1. clean (1̄11) face of m-HfO₂, reaction SiH4 → SiH3* + H* (dissociative adsorption), 1.31 nm² surface cell: RPBE//r2SCAN+rVV10 (remark: not checked against measurements) E_ads before reaction (negative = bound) 0.31 eV, final-state energy referenced to the separated reactants 0.27 eV, ΔE from the isolated reactants to the product at the lowest-energy site found 0.02 eV
2. Si₀.₅Ge₀.₅(100) surface whose Si–Ge dimers bear OH on the Si end and H on the Ge end, on alternate sides of the row, etch step (*GeH)(*Si)2Si(OH) + H2O(g) → (*Si)2Si(OH)2 + *GeH2 (H2O breaking the Si-Ge dimer bond), one Si whose initial neighbour distances are O 1.66, Si 2.35, Si 2.37, Ge 2.47 Å, in a 1.22 nm² cell: r2SCAN+rVV10 (remark: not checked against measurements; one random arrangement of the alloy) reactant adsorption energy before reaction (negative means binding) -0.64 eV, energy of reaction, separated reactants to product -1.08 eV
3. silicon (100) surface in the 2×1 reconstruction with one hydrogen atom at each end of every dimer, etch step (*Si)2(*SiH)SiH + CF3(g) → (*Si)2(*SiH)Si• + CHF3(g) (CF3• taking H), 1.18 nm² supercell: HSE06-D3(BJ)//r2SCAN+rVV10 with a ωB97M-V cluster correction (remark: not checked against measurements) E_ads of the reactant (negative if bound) -0.14 eV, ΔE (separated reactants → separated products) -1.25 eV, relative energy of the adsorbed product state (separated reactants = 0) -1.41 eV, desorption energy E_des of the volatile product 0.15 eV
4. otherwise H-covered 3C-SiC(001)-2×1, reaction SiH2Cl2(g) → SiHCl2* + H* (dissociative adsorption) at the two atoms of one dimer (bare Si and bare Si), 1.52 nm² cell: r2SCAN+rVV10 (remark: not checked against measurements) reactant adsorption energy (negative if bound) -0.53 eV, product energy referenced to the separated reactants -3.14 eV
5. amorphous SiO₂ with a surface OH concentration of 4.1 × 10¹⁴ cm⁻², etch step (*O)2SiCl2 + Cl2(g) → (*O)SiCl3 + *OCl (Cl2 breaking the Si-O back bond; once the site has reacted with 1 HCl), site: Si, initial bonds: O 1.60 Å, O 1.61 Å, Cl 2.03 Å, Cl 2.04 Å, bond broken: 1.61 Å, cell area: 1.45 nm²: rev-vdW-DF2//r2SCAN+rVV10 (remark: not checked against measurements; one patch of a glass that a learned potential made; one site of one small amorphous model; the surface is metastable, as it has a lower form) E_ads of the reactant (negative if bound) -0.46 eV, relative energy of the product (separated reactants = 0) 0.89 eV
6. SnF4(001), ligand transfer F* + AlCl2(CH3) → Cl* + AlFCl(CH3), which hands Cl to a top Sn atom (originally bonded to 6 F), 1.65 nm² cell: HSE06-D3(BJ)//r2SCAN+rVV10 (remark: not checked against measurements) reactant adsorption energy before reaction (negative means binding) -1.15 eV, ΔE_rxn (separated reactants → separated products) -0.60 eV, reaction energy with products still adsorbed, relative to the separated reactants -1.60 eV, ΔE_des of the gaseous product 1.00 eV
7. fivefold site of ScF₃(100), ligand transfer F* + GaCl3 → Cl* + GaFCl2, which hands Cl to a top Sc atom (originally bonded to 5 F), surface unit cell of 1.62 nm²: RPBE//r2SCAN+rVV10 (remark: not checked against measurements) reactant adsorption energy before reaction (negative means binding) -0.46 eV, ΔE_rxn (separated reactants → separated products) 0.65 eV
8. hydroxylated α-Al2O3(0001), with 15.3 bridging OH per nm², reaction O-H* + SiMe(OMe)3 → O-SiMe(OMe)2* + MeOH (first ligand exchange), 1.37 nm² cell: RPBE//r2SCAN+rVV10 (remark: not checked against measurements) E_ads before reaction (negative = bound) 0.15 eV, ΔE_rxn (separated reactants → separated products) 0.62 eV, overall reaction energy at the most favourable site found (isolated reactants → isolated products) 0.48 eV, relative energy of the adsorbed product state before desorption (separated reactants = 0) 0.47 eV, volatile by-product desorption energy 0.15 eV